Calculated properties

compound; symmetry; theory; result
rhombohedral Ag4Te3S8; No. 166; r2SCAN; "N_4d(E_F) of Ag in states/(eV·Ag atom) 0.12; N_5s(E_F) of Te in states/(eV·Te atom) 0.001; N_5p(E_F) of Te in states/(eV·Te atom) 0.081; N_3p(E_F) of S in states/(eV·S atom) 0.15"
orthorhombic Ba4Pt3Ga; No. 25; r2SCAN; "N_5d(E_F) of Ba in states/(eV·Ba atom) 0.46; N_5d(E_F) of Pt in states/(eV·Pt atom) 0.12; N_4s(E_F) of Ga in states/(eV·Ga atom) 0.024; N_4p(E_F) of Ga in states/(eV·Ga atom) 0.89"
RbPdH2; Cmcm; r2SCAN; "N_4d(E_F) of Pd in states/(eV·Pd atom) 0.11; N_1s(E_F) of H in states/(eV·H atom) 0.068"
tetragonal CaMgIn6; No. 123; r2SCAN; "N_3d(E_F) of Ca in states/(eV·Ca atom) 0.46; N_5s(E_F) of In in states/(eV·In atom) 0.11; N_5p(E_F) of In in states/(eV·In atom) 0.36"
tetragonal MnAg3Zn12; No. 123; r2SCAN; "N_3d(E_F) of Mn in states/(eV·Mn atom) 0.71; N_4d(E_F) of Ag in states/(eV·Ag atom) 0.036; N_3d(E_F) of Zn in states/(eV·Zn atom) 0.006"
orthorhombic BaSnBi; No. 63; r2SCAN+rVV10; "N_5d(E_F) of Ba in states/(eV·Ba atom) 0.20; N_5s(E_F) of Sn in states/(eV·Sn atom) 0.089; N_5p(E_F) of Sn in states/(eV·Sn atom) 0.34; N_6s(E_F) of Bi in states/(eV·Bi atom) 0.014; N_6p(E_F) of Bi in states/(eV·Bi atom) 0.41"
Pt7Al3; C2/m; r2SCAN; "N_5d(E_F) of Pt in states/(eV·Pt atom) 0.38; N_3p(E_F) of Al in states/(eV·Al atom) 0.16"
Ba4BiSn3O12; Im-3m; r2SCAN; "N_5d(E_F) of Ba in states/(eV·Ba atom) 0.002; N_6s(E_F) of Bi in states/(eV·Bi atom) 0.76; N_6p(E_F) of Bi in states/(eV·Bi atom) 0.003; N_5s(E_F) of Sn in states/(eV·Sn atom) 0.045; N_5p(E_F) of Sn in states/(eV·Sn atom) 0.053; N_2p(E_F) of O in states/(eV·O atom) 0.13"
orthorhombic BaTaS3; No. 62; r2SCAN; "N_5d(E_F) of Ba in states/(eV·Ba atom) 0.065; N_5d(E_F) of Ta in states/(eV·Ta atom) 1.01; N_3p(E_F) of S in states/(eV·S atom) 0.10"
monoclinic Y2Sc3Ir2; No. 12; r2SCAN; "N_4d(E_F) of Y in states/(eV·Y atom) 1.04; N_3d(E_F) of Sc in states/(eV·Sc atom) 0.86; N_5d(E_F) of Ir in states/(eV·Ir atom) 0.17"
MnNbO4; I-4m2; r2SCAN+U; "N_3d(E_F) of Mn in states/(eV·Mn atom) 0.058; N_4d(E_F) of Nb in states/(eV·Nb atom) 0.004; N_2p(E_F) of O in states/(eV·O atom) 0.022"
orthorhombic CaRhAs2; No. 62; r2SCAN; "N_3d(E_F) of Ca in states/(eV·Ca atom) 0.27; N_4d(E_F) of Rh in states/(eV·Rh atom) 0.82; N_4s(E_F) of As in states/(eV·As atom) 0.011; N_4p(E_F) of As in states/(eV·As atom) 0.29"
gamma-Ag5Zn8; -; r2SCAN; "N_4d(E_F) of Ag in states/(eV·Ag atom) 0.018; N_3d(E_F) of Zn in states/(eV·Zn atom) 0.002"
orthorhombic Rh3Te2; No. 63; r2SCAN; "N_4d(E_F) of Rh in states/(eV·Rh atom) 0.79; N_5s(E_F) of Te in states/(eV·Te atom) 0.052; N_5p(E_F) of Te in states/(eV·Te atom) 0.28"
triclinic Cu2Mo3Se4; No. 2; r2SCAN; "N_3d(E_F) of Cu in states/(eV·Cu atom) 0.075; N_4d(E_F) of Mo in states/(eV·Mo atom) 0.73; N_4p(E_F) of Se in states/(eV·Se atom) 0.27"
tetragonal AgMnOTe; No. 129; r2SCAN; "N_4d(E_F) of Ag in states/(eV·Ag atom) 0.080; N_3d(E_F) of Mn in states/(eV·Mn atom) 0.22; N_2p(E_F) of O in states/(eV·O atom) 0.13; N_5s(E_F) of Te in states/(eV·Te atom) 0.007; N_5p(E_F) of Te in states/(eV·Te atom) 0.42"
tetragonal La2Ni4Ge3Sb; No. 115; r2SCAN; N_5p(E_F) of Sb in states/(eV·Sb atom) 0.21
Zr2NiCu3Si4; P-4m2; r2SCAN; "N_4d(E_F) of Zr in states/(eV·Zr atom) 0.57; N_3d(E_F) of Ni in states/(eV·Ni atom) 0.27; N_3d(E_F) of Cu in states/(eV·Cu atom) 0.059; N_3p(E_F) of Si in states/(eV·Si atom) 0.13"
Ni5Pt3; P4/mmm; r2SCAN; "N_3d(E_F) of Ni in states/(eV·Ni atom) 1.27; N_5d(E_F) of Pt in states/(eV·Pt atom) 0.55"
rhombohedral Sc2PO; No. 166; r2SCAN; "N_3d(E_F) of Sc in states/(eV·Sc atom) 0.58; N_3p(E_F) of P in states/(eV·P atom) 0.081; N_2p(E_F) of O in states/(eV·O atom) 0.069"
orthorhombic Ca4Ni13C4; No. 65; r2SCAN; "N_3d(E_F) of Ca in states/(eV·Ca atom) 0.15; N_3d(E_F) of Ni in states/(eV·Ni atom) 0.63; N_2p(E_F) of C in states/(eV·C atom) 0.25"
tetragonal LaSc2ZrO; No. 123; r2SCAN; "N_5d(E_F) of La in states/(eV·La atom) 0.56; N_4f(E_F) of La in states/(eV·La atom) 0.27; N_3d(E_F) of Sc in states/(eV·Sc atom) 0.93; N_4d(E_F) of Zr in states/(eV·Zr atom) 2.20; N_2p(E_F) of O in states/(eV·O atom) 0.030"
tetragonal Rh2Zn2Ga; No. 127; r2SCAN; "N_4d(E_F) of Rh in states/(eV·Rh atom) 0.36; N_3d(E_F) of Zn in states/(eV·Zn atom) 0.006; N_4s(E_F) of Ga in states/(eV·Ga atom) 0.062; N_4p(E_F) of Ga in states/(eV·Ga atom) 0.24"
monoclinic SrLa3Y2Te6; No. 12; r2SCAN+rVV10; "N_4d(E_F) of Sr in states/(eV·Sr atom) 0.39; N_5d(E_F) of La in states/(eV·La atom) 1.12; N_4f(E_F) of La in states/(eV·La atom) 0.24; N_4d(E_F) of Y in states/(eV·Y atom) 0.94; N_5s(E_F) of Te in states/(eV·Te atom) 0.005; N_5p(E_F) of Te in states/(eV·Te atom) 0.078"